At the mTASK level, ScNa3P2O8 (C2/m) (remark: doubtful) shows an electron effective mass of 3.70 m_e.
According to HSE, MgCdZnTe2Se (C2) has an electron effective mass of 0.14 m_e.
At the AM05 level, AlSnRbF6 (P1) shows an electron effective mass of 1.13 m_e.
According to r²SCAN, Cd2MgSSe2 (P3m1) has an electron effective mass of 0.23 m_e.
According to GGA-PBEsol, La4Se5S (Pm) has an electron effective mass of 0.52 m_e.
According to GGA-PBEsol, AuCs2Br (Cmcm) has an electron effective mass of 0.71 m_e.
At the DFT-LDA level, LaTeF (P-6m2) shows an electron effective mass of 0.17 m_e.
According to TASK, Zr2S3Se (Pm) has an electron effective mass of 0.66 m_e.
At the GGA-PBEsol level, Y2RbCsSe4 (P-6m2) shows an electron effective mass of 0.49 m_e.
At the DFT-LDA level, TiZrHfO6 (P3m1) (remark: doubtful) shows an electron effective mass of 2.47 m_e.
According to DFT-LDA, AlInCu2S4 (I-42m) has an electron effective mass of 0.12 m_e.
According to DFT-LDA, Ca4PAsBr2 (P2/m) (remark: doubtful) has an electron effective mass of 0.47 m_e.
At the r²SCAN level, MgCdZnO3 (Imm2) shows an electron effective mass of 0.23 m_e.
According to r2SCAN+rVV10, Zn2Cd3MgSe6 (P3m1) has an electron effective mass of 0.13 m_e.
At the GGA-PBEsol level, Na3Fr2Br4Cl (C2/m) shows an electron effective mass of 0.32 m_e.
According to GGA-PBEsol, BaSb2As2O11 (R-3m) has an electron effective mass of 0.34 m_e.
At the GGA-PBEsol level, Sb2GeO5 (Cmc21) shows an electron effective mass of 0.58 m_e.
At the HISS level, HfCu2Ba2Se3S2 (C2/m) shows an electron effective mass of 0.42 m_e.
At the r²SCAN level, Ba4H4IBr3 (I4mm) shows an electron effective mass of 0.52 m_e.
At the EV93 level, In2Al2AsSb3 (C2) shows an electron effective mass of 0.07 m_e.
At the DFT-LDA level, SeAs2O6F2 (P-3) shows an electron effective mass of 0.64 m_e.
At the r²SCAN level, ZrInNaF6 (P312) shows an electron effective mass of 0.93 m_e.
At the PBEsol+D3 level, SrCaB4C4 (I422) shows an electron effective mass of 0.65 m_e.
According to r²SCAN, AgCsSiF6 (P312) has an electron effective mass of 0.68 m_e.